* Zn3CaGe (space group I4mm): PET-OMat-S (machine-learned potential) bulk modulus 57 GPa
* Zr2VC2N (space group P-3m1): PET-OMAD-S (machine-learned potential) shear modulus (Hill average) 168.6 GPa, Young's modulus (Hill average) 413.5 GPa, elastic constant C11 458.9 GPa, elastic constant C12 134.5 GPa, elastic constant C13 156.7 GPa, elastic constant C33 452.2 GPa